Calculated properties

With r²SCAN, we obtain for monoclinic KTi2SbO6 in C2/c, no. 15 a Ti–O nearest-neighbor distance of 1.76 Å, a Sb–O nearest-neighbor distance of 1.98 Å and a K–O nearest-neighbor distance of 2.63 Å.
Calculations on orthorhombic intermetallic PaSc2Fe2 in Immm, no. 71 with r²SCAN yield a NN Fe–Fe separation of 2.27 Å, a Pa–Fe nearest-neighbor distance of 2.44 Å and a Sc–Fe nearest-neighbor distance of 2.76 Å.
Calculations on monoclinic calcium gold antimonide (Ca3Au2Sb2) in C2/m, no. 12 with r²SCAN+rVV10 yield a NN Au–Au separation of 2.75 Å, an Au–Sb nearest-neighbor distance of 2.80 Å and a Ca–Au nearest-neighbor distance of 3.06 Å.
With r²SCAN+U, we obtain for orthorhombic Co7O2(AsO6)(AsO4) in Imma, no. 74 an As–O nearest-neighbor distance of 1.70 Å and a Co–O nearest-neighbor distance of 1.96 Å.
With r²SCAN, we obtain for rhombohedral intermetallic Mg4RhPt2Au in R-3m, no. 166 a Mg–Pt nearest-neighbor distance of 2.67 Å, a Mg–Rh nearest-neighbor distance of 2.67 Å and a Mg–Au nearest-neighbor distance of 2.75 Å.
Calculations on rhombohedral Ra2PI in R-3m, no. 166 with r²SCAN+rVV10 yield a Ra–P nearest-neighbor distance of 3.29 Å and a Ra–I nearest-neighbor distance of 3.79 Å.
Calculations on GaBi in P-1 with r²SCAN+rVV10 yield a Ga–Bi nearest-neighbor distance of 2.87 Å.
Calculations on monoclinic silver manganese fluoride (AgMnF5) in C2/c, no. 15 with r²SCAN+U yield a Mn–F nearest-neighbor distance of 1.83 Å and an Ag–F nearest-neighbor distance of 2.16 Å.
Calculations on monoclinic intermetallic PdPtBi in C2/m, no. 12 with r²SCAN yield a NN Pt–Pt separation of 2.76 Å, a Pt–Bi nearest-neighbor distance of 2.77 Å and a Pd–Bi nearest-neighbor distance of 2.82 Å.
With r²SCAN+rVV10, we obtain for triclinic NH4Te2·NH3 in P1, no. 1 a N–H nearest-neighbor distance of 1.02 Å, a H–Te nearest-neighbor distance of 2.78 Å and a NN Te–Te separation of 2.81 Å.
With r²SCAN, we obtain for NaZn3F7 in C2/c a Zn–F nearest-neighbor distance of 1.88 Å and a Na–F nearest-neighbor distance of 2.38 Å.
With r²SCAN, we obtain for Pd4Au5Zn2 in P2/m a Pd–Zn nearest-neighbor distance of 2.58 Å, an Au–Zn nearest-neighbor distance of 2.61 Å and a NN Au–Au separation of 2.77 Å.
With r²SCAN, we obtain for monoclinic lanthanum molybdenum nitride (LaMoN3) in C2/c, no. 15 a Mo–N nearest-neighbor distance of 1.77 Å and a La–N nearest-neighbor distance of 2.43 Å.
With r²SCAN+rVV10, we obtain for Fr3MoS4 in Pmmn a Mo–S nearest-neighbor distance of 2.22 Å and a Fr–S nearest-neighbor distance of 3.52 Å.
With r²SCAN+rVV10, we obtain for Na2CaZn2Se4 in C2/m a Zn–Se nearest-neighbor distance of 2.38 Å, a Ca–Se nearest-neighbor distance of 2.89 Å and a Na–Se nearest-neighbor distance of 2.98 Å.
With r²SCAN, we obtain for BaRuZn3 in Imma a Ru–Zn nearest-neighbor distance of 2.45 Å and a Ba–Zn nearest-neighbor distance of 3.47 Å.